Simulation summary

crystal; method; remark; result
gas-phase insertion pathway from ReCl5 + SiCl2 to Re(SiCl3)Cl4; PBE0-D3(BJ)//ωB97X-D3(BJ); "the same calculation in ωB97M-V missed its lab check on transition metals' reaction enthalpies; strong spin-orbit coupling is left out; an atom bridges the metal and another atom in the product"; reaction enthalpy at 298 K -195.3 kJ/mol
the gas-phase abstraction SiH(CH3)3 + NH2 → SiH(CH2)(CH3)2 + NH3; ωB97M-V//ωB97X-D3(BJ); -; "reaction enthalpy at 298 K -23.0 kJ/mol; Gibbs energy of reaction at 100 °C and 1 bar -28.8 kJ/mol; Gibbs energy of reaction at 200 °C and 1 bar -30.2 kJ/mol; Gibbs energy of reaction at 300 °C and 1 bar -31.5 kJ/mol; Gibbs energy of reaction at 400 °C and 1 bar -32.8 kJ/mol"
exchange reaction NbBr5(g) + SiH2I2(g) → NbBr4I(g) + SiH2BrI(g); r2SCAN-D4//ωB97X-D3(BJ); not checked against measurements; reaction enthalpy at 298 K -0.6 kJ/mol
reaction of TaF5 with PH3 to form Ta(PH2)F4 and HF in the gas phase; r2SCAN-D4//ωB97X-D3(BJ); the same calculation in ωB97M-V missed its lab check on transition metals' reaction enthalpies; reaction enthalpy at 298 K 134.2 kJ/mol